Simulation summary

| formula | system | functional | remark | initial-state chemical shift of the oxygen 1s binding energy for one atom 3.2 Å from the centre of the defect, referenced to the perfect lattice [eV] | initial-state chemical shift of the silicon 2p binding energy for one atom 3.4 Å from the centre of the defect, referenced to the perfect lattice [eV] | initial-state chemical shift of the oxygen 1s binding energy for one atom 3.5 Å from the centre of the defect, referenced to the perfect lattice [eV] | initial-state chemical shift of the oxygen 1s binding energy for one atom 3.7 Å from the centre of the defect, referenced to the perfect lattice [eV] | initial-state chemical shift of the silicon 2p binding energy for one atom 3.7 Å from the centre of the defect, referenced to the perfect lattice [eV] | initial-state O 1s ΔBE referenced to the defect-free host (1 atom, distance to defect center 3.8 Å, algebraic minimum over 2 nonequivalent sites at that distance) [eV] |
|---|---|---|---|---|---|---|---|---|---|
| low quartz (SiO2) | Ga atom occupying a Si lattice site next to a S atom occupying an O lattice site, charge -1 | r2SCAN | such values missed their lab check | -0.80 | -1.29 | -0.77 | -0.69 | -1.23 | -0.87 |